At the r²SCAN+rVV10 level, ordered In$_{2}$S$_{0.5}$Se$_{0.5}$ in #12 shows a bulk modulus of 37 GPa.

According to DFT (PBEsol), TlAsTe$_{2}$ in #160 has a bulk modulus of 39 GPa.